4H hexagonal Ag, substitutional Li dopant (Li_Ag) (site 2 of 2), 1/36 substitution / r²SCAN+SOC / density of states within about 0.4 eV of the Fermi energy: 0.265 states/eV per atom
orthorhombic YB [Cmcm], neutral B vacancy (V_B), 36 atoms per supercell / DFT (LDA) / density of states within about 0.4 eV of the Fermi energy: 0.686 states/eV per atom
tetragonal SnGaPt4 [P4/mmm], neutral Sn vacancy (V_Sn), 24 atoms per supercell / DFT (r2SCAN) / density of states within about 0.4 eV of the Fermi energy: 0.396 states/eV per atom
orthorhombic BiIn6Ni4Sb [Amm2] / DFT (r2SCAN) / density of states within about 0.4 eV of the Fermi energy: 0.465 states/eV per atom / excess enthalpy over a mechanical mixture of Fmm2 Ni2In3Bi and Fmm2 Ni2In3Sb: -1.998 meV/atom